DFT results

Task: estimate the r2SCAN result for the (001) CrNb5O6 surface in P4/mmm, no. 123.
Answer: surface energy per unit area 1.81 J/m^2

Q: What does PBEsol give for the (11-2) Zr4V3CrAs4 surface in Pm, no. 6?
A: The surface energy per unit area is 1.96 J/m^2.

Q: What does r2SCAN give for the (01-1) TcAs4 surface in P-1, no. 2?
A: The surface energy per unit area is 0.85 J/m^2.

Q: What does r2SCAN give for the (20-1) Y6Fe3Ni surface in Cm, no. 8?
A: The surface energy per unit area is 0.96 J/m^2.